Computed values

When the reaction Si-CH3 + HBr → Si-Br + CH4 of one molecule with one Si-CH3 bond in a-SiCN:H with 39 at.% H (modeled as Si36N22C28H54) (scission of a representative 1.86 Å bond, with 2 N and 2 C around the attacked silicon and 3 H and 1 Si around the leaving carbon, whose other bonds lie 110°, 111° and 112° from it) is calculated with r2SCAN on r2SCAN+rVV10 geometries (remark: not checked against measurements; the glass is a bond-switching model), the reactant complex energy with respect to the isolated molecule and the empty glass is 0.03 eV.